hafnium oxide (HfO2) [Pca2_1, orthorhombic], C_O–Si_Hf complex, charge -1, spin 1/2, on the O site with 4 Hf at a mean 2.18 Å, about C1 symmetry, nucleus: Hf with 6 O at 2.04 to 2.25 Å and 1 C at 2.32 Å, 2.32 Å from the atom with the most spin by HSE06 (remark: this charge is never the stable one; the electron may be partly the host's own) → Voronoi spin population of the atom 0.045 electrons, s-projected spin magnetization within the atom's PAW sphere 0.001 electrons, PAW-sphere p spin population of the atom 0.003 electrons, integrated d spin density inside the atomic PAW sphere 0.034 electrons
diamond cubic silicon, Be_i, charge +1, spin 1/2, about D3d symmetry, nucleus: Si with 4 Si at 2.35 to 2.37 Å, 4.47 Å from the atom with the most spin, mean of 6 alike by PBEsol on HSE06 geometries → Voronoi spin population of the atom 0.007 electrons